Q: What does DFT-r2SCAN give for ZrAg2 (space group I4/mmm)?
A: The volume is 19 Å³ per atom.

Q: What does DFT-r2SCAN give for tetragonal Ni$_{12}$CuGe$_3$ (nickel copper germanide) (space group P4/mmm)?
A: The volume is 11 Å³ per atom.

Q: What does r2SCAN+rVV10 give for monoclinic Ba$_2$SrNpS$_6$ (barium strontium neptunium sulfide) (space group P2$_1$/c)?
A: The volume is 28 Å³ per atom.

Task: estimate the DFT-r2SCAN result for Sr2Al7Si (space group P-4m2).
Answer: volume 22 Å³ per atom